Calculated properties

TiNi6Pd (P4/mmm)
functional: r2SCAN
average Bader volume per Ti atom: 8.9 Å³
average Bader volume per Ni atom: 11.5 Å³
average Bader volume per Pd atom: 14.5 Å³

Ge3 La2 Mn1 Ni4 (P-4m2)
functional: r2SCAN
bulk modulus B: 115 GPa

C2 Co1 Sm1 (Cc)
functional: r2SCAN
elastic constant C11: 293 GPa
elastic constant C12: 110 GPa
elastic constant C13: 103 GPa
elastic constant C22: 287 GPa
elastic constant C23: 102 GPa
elastic constant C33: 394 GPa

Cu1 Ir2 Si3 Sr2 (Amm2)
functional: r2SCAN
V/N: 18.9 Å³/atom